Calculated properties

PBEsol gives Li2TlAsS4 (I-42m) a wavenumber of the lowest-lying optical phonon at the Brillouin zone centre (negative if imaginary) of 49.63 cm⁻¹, a ⟨ε∞⟩ of 6.858 and a polarization-averaged long-wavelength refractive index of 2.619. r2SCAN predicts that TaIr5 (Cmmm) has a wavenumber of the lowest-lying optical phonon at the Brillouin zone centre (negative if imaginary) of 115.9 cm⁻¹. r2SCAN gives In4AlAs3Sb2 (R3m) (under biaxial strain of -1.5% in the (0001) plane) a wavenumber of the lowest-lying optical phonon at the Brillouin zone centre (negative if imaginary) of 28.25 cm⁻¹. r2SCAN gives CsGaS2-mC16 (C2/c) a wavenumber of the lowest-lying optical phonon at the Brillouin zone centre (negative if imaginary) of 33.56 cm⁻¹, a ⟨ε∞⟩ of 3.528 and a polarization-averaged long-wavelength refractive index of 1.878. PBEsol predicts that Sr2Cr3As2O2 (I-4m2) (under biaxial strain of -3% in the (001) plane) has a wavenumber of the lowest-lying optical phonon at the Brillouin zone centre (negative if imaginary) of 63.43 cm⁻¹. HSE06+D3 predicts that SeOF2 (P21/m) has a wavenumber of the lowest-lying optical phonon at the Brillouin zone centre (negative if imaginary) of 43.84 cm⁻¹. HSE06 predicts that AlRhPdZn (F-43m) has a wavenumber of the lowest-lying optical phonon at the Brillouin zone centre (negative if imaginary) of 166.0 cm⁻¹. r2SCAN predicts that Sc5FeTe6 (P-31m) (remark: doubtful: the run may have ended in a false, metastable or unconverged electronic or spin state) has a wavenumber of the lowest-lying optical phonon at the Brillouin zone centre (negative if imaginary) of -171.0 cm⁻¹. r2SCAN gives NaLiZrSe3 (C2/m) (under biaxial strain of +0.8% in the (001) plane) a wavenumber of the lowest-lying optical phonon at the Brillouin zone centre (negative if imaginary) of 65.46 cm⁻¹. PET-OMat-S+D3(BJ) (machine-learned potential) gives YMoN3 (Pmc21) a wavenumber of the lowest-lying optical phonon at the Brillouin zone centre (negative if imaginary) of 84.26 cm⁻¹. r2SCAN predicts that MnRh2Al3 (P4/mmm) has a wavenumber of the lowest-lying optical phonon at the Brillouin zone centre (negative if imaginary) of 118.3 cm⁻¹. r2SCAN gives SrAl2HfO6 (R3) a wavenumber of the lowest-lying optical phonon at the Brillouin zone centre (negative if imaginary) of 152.9 cm⁻¹. r2SCAN predicts that Rb2ZnH4 (I4/mmm) has a wavenumber of the lowest-lying optical phonon at the Brillouin zone centre (negative if imaginary) of -301.1 cm⁻¹. SevenNet-l3i5 (machine-learned potential) gives AgGaSe2 (P-4m2) a wavenumber of the lowest-lying optical phonon at the Brillouin zone centre (negative if imaginary) of 39.88 cm⁻¹. PET-OMat-S (machine-learned potential) gives TiNbV2N4 (P3m1) a wavenumber of the lowest-lying optical phonon at the Brillouin zone centre (negative if imaginary) of 127.7 cm⁻¹. PBEsol gives HfZrAl4 (F-43m) a wavenumber of the lowest-lying optical phonon at the Brillouin zone centre (negative if imaginary) of 130.2 cm⁻¹. PBEsol predicts that BaSi2 (P6/mmm) has a wavenumber of the lowest-lying optical phonon at the Brillouin zone centre (negative if imaginary) of -84.15 cm⁻¹. r2SCAN+D3(BJ) gives InGa3Te2Se2 (R3m) (under biaxial strain of +1% in the (0001) plane) a wavenumber of the lowest-lying optical phonon at the Brillouin zone centre (negative if imaginary) of 18.42 cm⁻¹. r2SCAN gives InAl5As3Sb3 (P3m1) (under biaxial strain of -1% in the (11-20) plane) a wavenumber of the lowest-lying optical phonon at the Brillouin zone centre (negative if imaginary) of 34.28 cm⁻¹. PET-MAD-S 1.6 (machine-learned potential) predicts that Rb3ZnF6 (P-1) has a wavenumber of the lowest-lying optical phonon at the Brillouin zone centre (negative if imaginary) of 61.59 cm⁻¹. MACE-MPA-0 (machine-learned potential) predicts that LuTiGa (P4/nmm) (remark: doubtful: it relaxed to a cell whose proportions differ from the given one's by over 8%) has a wavenumber of the lowest-lying optical phonon at the Brillouin zone centre (negative if imaginary) of 66.64 cm⁻¹. HSE06 gives TiCu4Al3 (P4/mmm) a wavenumber of the lowest-lying optical phonon at the Brillouin zone centre (negative if imaginary) of 100.0 cm⁻¹. PBEsol gives Nb2MoO8 (P1) a wavenumber of the lowest-lying optical phonon at the Brillouin zone centre (negative if imaginary) of 57.89 cm⁻¹, a ⟨ε∞⟩ of 5.472 and a polarization-averaged long-wavelength refractive index of 2.339. PET-OMAD-S (machine-learned potential) gives MoPt2 (Immm) (-3% [010] uniaxial strain) a wavenumber of the lowest-lying optical phonon at the Brillouin zone centre (negative if imaginary) of 115.0 cm⁻¹.